DFT results

Formula  Symmetry  Case  Method  Remark  ε⊥ (normal to the (0001) plane) [%]
MoWTe4  P-6m2  -2.25% isotropic strain within the (0001) plane  rev-vdW-DF2  -  1.163
Ga4Se3S  P3m1  -1% isotropic strain within the (0001) plane  PBE+D3(BJ)  -  0.625
TbCuIn  P-62m  -0.75% biaxial strain in the (0001) plane  PBEsol  -  0.882
Ge3N4  P31c  +4.5% isotropic strain within the (0001) plane  LDA  -  -2.759
NbSSe  P3m1  +2.4% isotropic strain within the (0001) plane  PBE+D3(BJ)  -  -0.902
MoVTe4  P-6m2  -0.75% biaxial strain in the (0001) plane  rev-vdW-DF2  -  0.625
Ni3Cr  R-3m  -3.6% isotropic strain within the (0001) plane  PBE  -  2.221
Y2La4O9  R3  -0.5% isotropic strain within the (0001) plane  PBEsol  -  0.610
RuTiO3  R3c  -1% isotropic strain within the (0001) plane  r²SCAN  -  1.294
Ge2BiSb3Te8  R3m  -0.5% isotropic strain within the (0001) plane  PBE  -  0.533
AlGaO3  R-3  +0.75% isotropic strain within the (0001) plane  PBE  -  -0.433
Al5InN6  P3m1  -2.4% isotropic strain within the (0001) plane  LDA  -  1.399
TiY3O6  P-62m  +1.5% isotropic strain within the (0001) plane  r²SCAN  -  -1.122
Ta4WVC6  P3m1  -3.6% biaxial strain in the (0001) plane  PBE  -  2.984
MoWS4  P-6m2  +1% isotropic strain within the (0001) plane  PBE+D3(BJ)  -  -0.325
NiAs-type AlP  P63/mmc  +0.5% biaxial strain in the (0001) plane  PBEsol  -  -0.292
GaBP2  R3m  +0.8% isotropic strain within the (0001) plane  PBE  -  -0.262
TiNiO3  R3c  -2% isotropic strain within the (0001) plane  r²SCAN  -  1.926
GeSiO4  P321  +2% biaxial strain in the (0001) plane  r²SCAN  -  -0.521
rhombohedral AlBiO3  R3c  -2% isotropic strain within the (0001) plane  PBEsol  -  0.979
Al2AsSb  R3m  -0.75% biaxial strain in the (0001) plane  PBE  -  0.386
W2Ta3C5  R-3m  -1.5% isotropic strain within the (0001) plane  r²SCAN  -  1.148
CuAgCo  P3m1  -4.5% isotropic strain within the (0001) plane  PBEsol  doubtful  3.336
FePSe3  R-3  -2.4% isotropic strain within the (0001) plane  PBE+D3(BJ)  doubtful  4.259